DFT results

C at the Mo(110)/TiN(111) coincidence interface with Ti-terminated TiN, one solute atom per 0.98 nm², matched at 14:13 surface cells, rotated by 0.8°, TiN strained by 0.2% and -2.7% by r2SCAN (remark: not checked against measurements; an idealized interface, with no sites tried inside the TiN) → segregation energy from an interstitial site in bulk Mo (negative if bound) (most stable site) -2.32 eV
B at the coincidence interface of Mo(110) with bcc Ta(110), one solute atom per 0.63 nm², matched at 9:8 surface cells, rotated by 19.5°, Ta strained by 1.1% and 1.1% by r2SCAN (remark: not checked against measurements; an idealized interface, with no sites tried inside the Ta; an atom of the conductor has entered the other material) → segregation energy from an interstitial site in bulk Mo (negative if bound) (most stable site) -1.94 eV